formula & system & method & remark & result \\
\hline
clean (111) surface of copper & reaction HfCl4 → HfCl3* + Cl* at a full inhibitor layer of 1,2,4-triazole (bound by triazole → C2H2N3* + ½ H2; 5.4 per nm²), less one molecule per cell,, cell footprint 1.48 nm² & optB88-vdW//r2SCAN+rVV10 & not checked against measurements; the inhibitors move aside, over an unknown barrier & transition-state energy (relative to the separated reactants) -1.52 eV; activation barrier (from the adsorbed state) 0.17 eV; shift of the transition-state energy by the inhibitor (inhibited less uninhibited surface, each at its best site) -0.82 eV; reaction energy (from the separated reactants to the adsorbed products) -1.60 eV \\
amorphous SiO2 surface bearing 4.1 OH groups per nm² & reaction [C2H3O2]* + MoCl5 → Cl* + [C2H3O2]MoCl4 at a full inhibitor layer of acetic acid (bound by AcOH + OH* → C2H3O2* + H2O; 3.4 per nm²), cell footprint 1.45 nm² & rev-vdW-DF2//r2SCAN+rVV10 & not checked against measurements; from a constrained structure, not a true saddle; one patch of a glass that a learned potential made; the slab has a lower form & transition-state energy (relative to the separated reactants) 0.78 eV; activation barrier (from the adsorbed state) 1.78 eV \\
amorphous HfO2 surface bearing 6.7 OH groups per nm² & reaction [C6H5N]H* + Hf(OtBu)4 → [C6H5N]Hf(OtBu)3* + tBuOH (Hf(OtBu)4 = tetrakis(tert-butoxo)hafnium) at a full inhibitor layer of aniline (bound by aniline + OH* → C6H6N* + H2O; 4.2 per nm²), cell footprint 1.19 nm² & rev-vdW-DF2//r2SCAN+rVV10 & not checked against measurements; from a constrained structure, not a true saddle; one patch of a glass that a learned potential made; the products lie above the transition state & transition-state energy (relative to the separated reactants) 2.23 eV \\
Si30C10O55H30 model of organosilicate glass (SiCOH) with a methyl-to-silicon ratio of 1:3 & reaction Si-O + HCl → Si-Cl + H-O of one molecule with one Si-O bond, min. found across such bonds & PBE0-D3(BJ) on r2SCAN+rVV10 geometries & barely checked against measurements; the glass is a bond-switching model; probably about 0.2 eV too low, to judge by coupled cluster on molecules & transition-state energy (relative to the free gas and the empty glass) 0.78 eV \\
amorphous Si3N4 film surface with NH2 and NH site densities of 4.3 and 4.3 nm⁻², respectively & reaction HfI4 → HfI3* + I*, cell footprint 1.16 nm² & r2SCAN+rVV10 & this method missed its lab check on barriers; its edge-sharing tetrahedra may be unusually reactive; one patch of a glass that a learned potential made; the saddle may be that of another motion; the slab has a lower form & transition-state energy (relative to the separated reactants) -0.50 eV \\
clean (110) surface of tungsten & reaction Hf(NMe2)4 → C8H23HfN4* + H* (by C-H scission; Hf(NMe2)4 = tetrakis(dimethylamido)hafnium) at a full inhibitor layer of benzaldehyde (bound by benzaldehyde → C7H5O* + ½ H2; 2.0 per nm²), cell footprint 1.48 nm² & optB88-vdW//r2SCAN+rVV10 & not checked against measurements & transition-state energy (relative to the separated reactants) -0.40 eV; activation barrier (from the adsorbed state) 0.55 eV; shift of the transition-state energy by the inhibitor (inhibited less uninhibited surface, each at its best site) 2.53 eV; reaction energy (from the separated reactants to the adsorbed products) -1.35 eV \\
bare TiN(100) & reaction [C4H7O]* + Ru(PhEt)(Et-chd) → [C4H7O]Ru(PhEt)* + Et-chd (Ru(PhEt)(Et-chd) = (1-ethyl-1,4-cyclohexadiene)(ethylbenzene)ruthenium) at a full inhibitor layer of butanal (bound by butanal → C4H7O* + ½ H2; 5.6 per nm²), less one molecule per cell,, 1.78 nm² cell & rev-vdW-DF2//r2SCAN+rVV10 & not checked against measurements; from a constrained structure, not a true saddle; the true top may be higher & transition-state energy (relative to the separated reactants) 2.49 eV; activation barrier (from the adsorbed state) 3.07 eV \\
bare Ru(0001) & reaction HfCp2Cl2 → Hf(C5H5)2Cl* + Cl* (HfCp2Cl2 = dichlorobis(cyclopentadienyl)hafnium) at a full inhibitor layer of acetylacetone (enol) (bound by Hacac → C5H7O2* + ½ H2; 2.5 per nm²), 1.57 nm² cell & r2SCAN+rVV10 & not checked against measurements; from a constrained structure, not a true saddle; the inhibitors move aside, over an unknown barrier; the top may be a constrained point on the way into the layer & transition-state energy (relative to the separated reactants) 0.07 eV; activation barrier (from the adsorbed state) 1.03 eV; shift of the transition-state energy by the inhibitor (inhibited less uninhibited surface, each at its best site) 2.32 eV \\
amorphous phase of Si2N2O & reaction Si-O + NH3 → Si-NH2 + H-O of one molecule with one Si-O bond, min. found across such bonds & PBE0-D3(BJ) on r2SCAN+rVV10 geometries & barely checked against measurements; a learned potential made the glass; probably about 0.2 eV too low, to judge by coupled cluster on molecules; the attacked bond doesn't fully break & transition-state energy (relative to the free gas and the empty glass) 0.24 eV \\
PSG with a 1:8 P:Si atomic ratio (modeled as Si32P4O74) & reaction P-O + HF → P-F + H-O of one molecule with one P-O bond, at one 1.58 Å bond chosen for a low-energy saddle point, where the P under attack has 4 O neighbours and the leaving O has 1 P and 1 Si, its other bond lying at 137° to this one & PBE0-D3(BJ) on r2SCAN+rVV10 geometries & barely checked against measurements; the glass is a bond-switching model; other bonds change too; probably about 0.2 eV too low, to judge by coupled cluster on molecules; the highest of 2 saddles; the H passes by way of another atom; a higher saddle may lie on the way & transition-state energy (relative to the free gas and the empty glass) 0.73 eV; activation barrier (from the molecule's lowest state beside the bond) 1.42 eV \\
clean (110) surface of molybdenum & reaction [C4H7O]* + Mo(PhEt)2 → [C4H7O]Mo(PhEt)* + PhEt (Mo(PhEt)2 = bis(ethylbenzene)molybdenum) at a full inhibitor layer of butanal (bound by butanal → C4H7O* + ½ H2; 5.9 per nm²), less one molecule per cell,, cell footprint 1.54 nm² & optB88-vdW//r2SCAN+rVV10 & not checked against measurements; from a constrained structure, not a true saddle; the true top may be higher & transition-state energy (relative to the separated reactants) 2.24 eV; activation barrier (from the adsorbed state) 3.12 eV \\
amorphous WO3 with 4.1 OH per nm² (a model of tungsten's native oxide) & reaction O-H* + MoCl5 → O-MoCl4* + HCl at a full inhibitor layer of (dimethylamino)trimethylsilane (bound by SiMe3(NMe2) + H* → SiC3H9* + C2H7N; 2.7 per nm²), less one molecule per cell,, 1.46 nm² cell & rev-vdW-DF2//r2SCAN+rVV10 & not checked against measurements; from a constrained structure, not a true saddle; may be too low, as electrons probably enter the slab's coarsely sampled conduction band; one patch of a glass that a learned potential made & transition-state energy (relative to the separated reactants) 0.77 eV; activation barrier (from the adsorbed state) 1.48 eV; shift of the transition-state energy by the inhibitor (inhibited less uninhibited surface, each at its best site) 0.87 eV \\
Si28B24N54C8H10 model of amorphous SiBCN with 8 at.% hydrogen & reaction B-N + HF → B-F + H-N of one molecule with one B-N bond, scission of a representative 1.51 Å B–N bond, attacked B attached to 2 N and 1 C, leaving-group N to 1 B and 2 Si at 124° and 140° relative to the scissile bond & r2SCAN+rVV10 & barely checked against measurements; the glass is a bond-switching model; this glass's gap and easiest reactions may be those of defects; probably about 0.2 eV too low, to judge by coupled cluster on molecules; the attacked bond doesn't fully break & transition-state energy (relative to the free gas and the empty glass) 0.68 eV; activation barrier (from the molecule's lowest state beside the bond) 0.45 eV \\
Si40O40N18C10H14 model of amorphous SiOCN with 11 at.% hydrogen & reaction Si-N + H2 → Si-H + H-N of one molecule with one Si-N bond, at one 1.74 Å bond picked for a low transition state, with the attacked Si bonded to 1 O, 1 N and 2 C, and the leaving N to 1 H and 2 Si at angles of 113° and 121° to the bond & PBE0-D3(BJ) on r2SCAN+rVV10 geometries & barely checked against measurements; the glass is a bond-switching model; probably about 0.2 eV too low, to judge by coupled cluster on molecules; the highest of 2 saddles & transition-state energy (relative to the free gas and the empty glass) 1.72 eV; activation barrier (from the molecule's lowest state beside the bond) 1.88 eV \\
amorphous Al2O3 with 7.2 OH per nm² & reaction MoO2Br2 → MoO2Br* + Br* at a full inhibitor layer of acetylacetone (enol) (bound by Hacac + OH* → C5H7O2* + H2O; 3.6 per nm²), less one molecule per cell,, 1.11 nm² cell & r2SCAN+rVV10 & not checked against measurements; from a constrained structure, not a true saddle; one patch of a glass that a learned potential made; the slab has a lower form & transition-state energy (relative to the separated reactants) 0.02 eV; activation barrier (from the adsorbed state) 1.12 eV; shift of the transition-state energy by the inhibitor (inhibited less uninhibited surface, each at its best site) 0.49 eV \\
amorphous phase of InGaZnO4 & reaction In-O + H2O → In-OH + H-O of one molecule with one In-O bond, at one 2.13 Å bond chosen for a low-lying TS, where the attacked In has 5 O neighbors and the leaving O has 1 Ga and 2 In, at 94° and 120° to the bond & r2SCAN on r2SCAN+rVV10 geometries & barely checked against measurements; a learned potential made the glass; probably about 0.2 eV too low, to judge by coupled cluster on molecules; the search is unsure in glasses with a metal; the attacked bond doesn't fully break & transition-state energy (relative to the free gas and the empty glass) 0.26 eV \\